DFT results

- Ag2ZnF5 (Cmcm): r2SCAN+SOC mean density of states in a window of roughly ±0.4 eV centred on EF 0.470 states/eV per atom
- HfNi2Si2 (I4/mmm): optB88-vdW mean density of states in a window of roughly ±0.4 eV centred on EF 0.545 states/eV per atom
- WRh3Al2 (P4/mmm): GGA-PBEsol mean density of states in a window of roughly ±0.4 eV centred on EF 0.387 states/eV per atom, VRH shear modulus G 137.6 GPa, Young's modulus (Voigt–Reuss–Hill average) 348.1 GPa, C11 453.8 GPa, C12 122.7 GPa, C13 178.3 GPa
- Pt7Cu (Fm-3m), Sc substituting for Pt (next to 12 Pt), 1 in 28: HSEsol mean density of states in a window of roughly ±0.4 eV centred on EF 0.719 states/eV per atom
- Hf2Zr2NbN5 (C2), tungsten replacing zirconium (W_Zr) (site 1 of 2), 1/6 substitution: rev-vdW-DF2 mean density of states in a window of roughly ±0.4 eV centred on EF 0.320 states/eV per atom
- YScIn6 (P4/mmm): HSE mean density of states in a window of roughly ±0.4 eV centred on EF 0.372 states/eV per atom
- Ta3VPd4 (I4mm): r²SCAN mean density of states in a window of roughly ±0.4 eV centred on EF 0.718 states/eV per atom, TaPd–VPd mixing energy (P4/nmm endmembers as reference) 20.96 meV per atom
- Cr2AlC MAX phase (P63/mmc), Ta substituting for Cr, 1 in 16: r²SCAN (remark: doubtful) mean density of states in a window of roughly ±0.4 eV centred on EF 0.539 states/eV per atom, spin polarization near the Fermi level 9.12 %, total magnetic moment per cell 12.85 μ_B, max. atomic spin moment ms 1.513 μ_B
- L1₂-ordered Pt3Ag: HSE mean density of states in a window of roughly ±0.4 eV centred on EF 0.671 states/eV per atom
- Ti23PbAu8 (I-4m2): GGA-PBEsol mean density of states in a window of roughly ±0.4 eV centred on EF 1.086 states/eV per atom
- Ag2SnGeTe4 (Fmm2), neutral tin vacancy (V_Sn), 32-atom host supercell: optB88-vdW mean density of states in a window of roughly ±0.4 eV centred on EF 0.419 states/eV per atom
- VNi7 (Fm-3m): GGA-PBEsol mean density of states in a window of roughly ±0.4 eV centred on EF 1.426 states/eV per atom, spin polarization near the Fermi level -17.66 %, max. atomic spin moment ms 0.518 μ_B
- Ru2Al3 (I4/mmm), nickel replacing aluminum (Ni_Al) (next to 9 Al and 5 Ru), 1/27 substitution: r2SCAN+rVV10 mean density of states in a window of roughly ±0.4 eV centred on EF 0.403 states/eV per atom
- Sc7As2Te2 (Imm2), neutral interstitial tellurium (Te_i), 33-atom host supercell: r²SCAN (remark: doubtful: the average over energy may be far from the value at the Fermi level itself, and can even change the other way) mean density of states in a window of roughly ±0.4 eV centred on EF 0.750 states/eV per atom
- AuSnBi (F-43m), neutral Bi-on-Au antisite, 24-atom cell: GGA-PBEsol mean density of states in a window of roughly ±0.4 eV centred on EF 0.365 states/eV per atom
- UPdSb2 (P4/nmm), lead replacing antimony (Pb_Sb) (4-fold site), 1/16 substitution: r²SCAN mean density of states in a window of roughly ±0.4 eV centred on EF 0.714 states/eV per atom, spin polarization near the Fermi level -3.71 %, total magnetic moment per cell 0.344 μ_B, max. atomic spin moment ms 2.300 μ_B
- VZn7 (Fm-3m), hafnium replacing vanadium (Hf_V), 1/4 substitution: GGA-PBEsol mean density of states in a window of roughly ±0.4 eV centred on EF 0.488 states/eV per atom
- TiNi2CuAl2 (Amm2), neutral copper-on-titanium antisite defect (Cu_Ti), 24-atom host supercell: r²SCAN mean density of states in a window of roughly ±0.4 eV centred on EF 0.573 states/eV per atom
- NbW3S6Se2 (P3m1): r²SCAN mean density of states in a window of roughly ±0.4 eV centred on EF 0.201 states/eV per atom
- MgHfBi (I4/mmm), cadmium replacing magnesium (Cd_Mg), doped with 10% cadmium: GGA-PBEsol mean density of states in a window of roughly ±0.4 eV centred on EF 0.445 states/eV per atom
- TiNbSi (P31m): r2SCAN+SOC mean density of states in a window of roughly ±0.4 eV centred on EF 0.746 states/eV per atom
- PtCuZn3Sn2 (P6_3/mmc), lead replacing tin (Pb_Sn), 1/12 substitution: r2SCAN+SOC mean density of states in a window of roughly ±0.4 eV centred on EF 0.248 states/eV per atom
- In2AlSb3 (P1), Se substituting for Sb (next to 3 Al, 1 In and 2 Sb), 1 in 18: HSE mean density of states in a window of roughly ±0.4 eV centred on EF 0.326 states/eV per atom
- Nb2MnPd9 (P4/mmm), neutral manganese-on-palladium antisite defect (Mn_Pd) (site 3 of 4), 24-atom host supercell: r²SCAN mean density of states in a window of roughly ±0.4 eV centred on EF 0.396 states/eV per atom, spin polarization near the Fermi level -32.35 %, total magnetic moment per cell 11.88 μ_B, max. atomic spin moment ms 4.423 μ_B